With r2SCAN+rVV10, we obtain for the reaction Al(OiPr)3* → Al vacancy + Al(OiPr)3(g) at a top Al atom (originally bonded to 5 F) on α-AlF3(01-12) at its fivefold-coordinated site (cell area 1.92 nm²) (remark: not checked against measurements; a state may be metastable) an energy cost of releasing the etch product from the surface into the gas phase of 5.36 eV.